Compound  System  Method  Remark  Result
unsupported 7-cation-layer (101) slab cleaved from ferroelectric o-Hf₀.₅Zr₀.₅O₂ (Pca21)  clean slab, c as the polar axis, Hf layers alternating with Zr layers  PBEsol on r2SCAN+rVV10 geometries  not checked against measurements  E_rel of the parent crystal (reference: bulk monoclinic P21/c) 55.2 meV per cation; vacuum-level shift on going from the negatively to the positively polarised face -1.77 eV
slab model of the tetragonal ZrO₂ (112) surface (P42/nmc, free-standing, 6 cation layers)  pristine surface, fixed symmetry, indexed using lattice parameters 3.6, 3.6 and 5.2 Å  r2SCAN+rVV10  not checked against measurements  E_rel of the parent crystal (reference: bulk monoclinic P21/c) 60.9 meV per cation
a free-standing (111) film of 2 cation layers cut from polar orthorhombic (Pca21) HfO2  polar axis c, with 4 H2O taken up on each face per 45 Å² cell  HSE06 on r2SCAN+rVV10 geometries  not checked against measurements  E_rel of the parent crystal (reference: bulk monoclinic P21/c) 72.4 meV per cation